Simulation summary

We ran PBEsol+DMFT on a Hf<sub>Ba</sub> center in BaLaTi<sub>2</sub>O<sub>5</sub> (P4/mmm) (1 in every 4 substituted) and found that its maximum long-time d-shell magnetic moment in the paramagnetic phase is 0.293 Bohr magnetons and its highest instantaneous on-site magnetic moment of the d electrons is 1.405 Bohr magnetons.
When a V<sub>O</sub>[0] center (next to 3 Mg and 3 Ni) in Mg<sub>2</sub>NiO<sub>3</sub> (P-3m1) (54-atom host supercell) is calculated with PBEsol+DMFT, the maximum long-time d-shell magnetic moment in the paramagnetic phase is 1.891 Bohr magnetons and the highest instantaneous on-site magnetic moment of the d electrons is 1.918 Bohr magnetons.
We ran PBEsol+DMFT on V<sub>2</sub>MoCo (Fm-3m) and found that its maximum long-time d-shell magnetic moment in the paramagnetic phase is 0.455 Bohr magnetons and its highest instantaneous on-site magnetic moment of the d electrons is 1.853 Bohr magnetons.
When Ru<sub>3</sub>Co<sub>3</sub>Ni<sub>2</sub>Al<sub>4</sub> (P2/m) is calculated with PBEsol+DMFT, the maximum long-time d-shell magnetic moment in the paramagnetic phase is 0.417 Bohr magnetons and the highest instantaneous on-site magnetic moment of the d electrons is 1.464 Bohr magnetons.
When Ti2MnFePt2Al2 (P-4m2) is calculated with PBEsol+DMFT, the maximum long-time d-shell magnetic moment in the paramagnetic phase is 1.012 Bohr magnetons and the highest instantaneous on-site magnetic moment of the d electrons is 1.861 Bohr magnetons.
We ran PBEsol+DMFT on Pt<sub>2</sub>Co<sub>2</sub>SiGe (P4mm) and found that its maximum long-time d-shell magnetic moment in the paramagnetic phase is 0.351 Bohr magnetons and its highest instantaneous on-site magnetic moment of the d electrons is 1.405 Bohr magnetons.
We ran PBEsol+DMFT on ScCu<sub>2</sub>O<sub>4</sub> (C2/c) (remark: doubtful: the cells may differ in a second way, such as a distortion that only some of them made, so their differences needn't come from the stated change) and found that its maximum long-time d-shell magnetic moment in the paramagnetic phase is 0.336 Bohr magnetons and its highest instantaneous on-site magnetic moment of the d electrons is 0.862 Bohr magnetons.
When Rb<sub>6</sub>Ag<sub>3</sub>Cr<sub>3</sub>SeCl<sub>17</sub> (P1) is calculated with PBEsol+DMFT, the maximum long-time d-shell magnetic moment in the paramagnetic phase is 3.128 Bohr magnetons and the highest instantaneous on-site magnetic moment of the d electrons is 3.288 Bohr magnetons.
We ran PBEsol+DMFT on the (100) surface of Hf3NbCN2 (I4mm) (4.5 Å film) and found that its maximum long-time d-shell magnetic moment in the paramagnetic phase is 0.113 Bohr magnetons, its highest instantaneous on-site magnetic moment of the d electrons is 1.651 Bohr magnetons and its quasiparticle mass renormalization is 1.051.
When A15 Mo<sub>3</sub>Ir is calculated with PBEsol+DMFT, the maximum long-time d-shell magnetic moment in the paramagnetic phase is 0.144 Bohr magnetons and the highest instantaneous on-site magnetic moment of the d electrons is 1.769 Bohr magnetons.
We ran PBEsol+DMFT on MoIr3 (P63/mmc) and found that its maximum long-time d-shell magnetic moment in the paramagnetic phase is 0.065 Bohr magnetons and its highest instantaneous on-site magnetic moment of the d electrons is 1.758 Bohr magnetons.
We ran PBEsol+DMFT on a V<sub>Fe</sub>[0] center in HfRuFeGa (F-43m) (32-atom host supercell) and found that its maximum long-time d-shell magnetic moment in the paramagnetic phase is 1.729 Bohr magnetons and its highest instantaneous on-site magnetic moment of the d electrons is 2.228 Bohr magnetons.
When a (110) film of IrCoCuAl (roughly 8 Å in thickness, outermost Al sites occupied by Ga) is calculated with PBEsol+DMFT, the maximum long-time d-shell magnetic moment in the paramagnetic phase is 1.467 Bohr magnetons, the highest instantaneous on-site magnetic moment of the d electrons is 1.790 Bohr magnetons and the quasiparticle mass renormalization is 2.756.
We ran PBEsol+DMFT on a (001)-oriented Fe<sub>6</sub>Pt<sub>5</sub>Ni surface (Immm) (11.2 Å thin film) and found that its maximum long-time d-shell magnetic moment in the paramagnetic phase is 2.888 Bohr magnetons and its highest instantaneous on-site magnetic moment of the d electrons is 3.011 Bohr magnetons.
We ran PBEsol+DMFT on a (100)-oriented FePtPdNi surface (I-4m2) (5.7 Å thin film) and found that its maximum long-time d-shell magnetic moment in the paramagnetic phase is 2.978 Bohr magnetons and its highest instantaneous on-site magnetic moment of the d electrons is 3.087 Bohr magnetons.
When a V<sub>B</sub>[0] center (10-fold site) in Co<sub>4</sub>B<sub>3</sub> (C2/c) (42-atom host supercell) is calculated with PBEsol+DMFT, the maximum long-time d-shell magnetic moment in the paramagnetic phase is 0.506 Bohr magnetons and the highest instantaneous on-site magnetic moment of the d electrons is 1.492 Bohr magnetons.